DFT results

Task: estimate the GGA-PBE result for a neutral indium vacancy defect (next to 1 As and 3 P) in trigonal In3PAs2 in P3m1 (cell size N_atoms = 24).
Answer: mean radial shift ⟨Δr⟩ of the defect's first neighbours (negative if inward) -0.184 Å and largest displacement of a host atom 0.371 Å

Q: What does PET-MAD-S 1.6 (machine-learned potential) give for rhombohedral AlCu in R-3m?
A: The heat of formation is -0.1 eV/atom.
In the lab, AlCu (C2/m) shows a formation enthalpy of -9.8 kcal/mol (298 K).